DFT results

## α-quartz SiO2, Zn at the Si position (Zn_Si), charge -1, spin 1/2, about C2 symmetry, nucleus: O with 2 Si at 1.60 to 1.62 Å, 2.59 Å from the atom with the most spin, mean of 2 alike
HSE06 results
p-projected spin magnetization within the atom's PAW sphere: 0.009 electrons

## alpha-Al2O3, P at the Al position (P_Al), charge +1, spin 1/2, about C3 symmetry, nucleus: O with 1 P at 1.64 Å and 3 Al at 1.94 to 2.16 Å, 1.64 Å from the atom with the most spin, mean of 3 alike
HSE06 results
remark: this charge is never the stable one
p-projected spin magnetization within the atom's PAW sphere: 0.039 electrons

## m-HfO2, Sn at the Hf position (Sn_Hf), charge -1, spin 1/2, about C1 symmetry, nucleus: O with 3 Hf at 2.11 to 2.20 Å and 1 Sn at 2.37 Å, 2.37 Å from the atom with the most spin
HSE06 results
remark: this charge is never the stable one
p-projected spin magnetization within the atom's PAW sphere: 0.036 electrons

## β-Si3N4 in P63/m, P at the N position (P_N), charge +1, spin 1/2, on the N site with 3 Si at a mean 1.73 Å, about C3h symmetry, nucleus: N with 3 Si at 1.71 to 1.74 Å, 2.99 Å from the atom with the most spin, mean of 6 alike
HSE06 results
remark: this charge is never the stable one
p-projected spin magnetization within the atom's PAW sphere: 0.007 electrons